Computed values

[r2SCAN] BaGa4Mg6 (P-6m2, no. 187): optical dielectric constant (real part, 633 nm) = -5.5, Im(ε) at 633 nm = 38
[r2SCAN] AuCuInRh (Pmmm, no. 47): optical dielectric constant (real part, 633 nm) = -0.86, Im(ε) at 633 nm = 15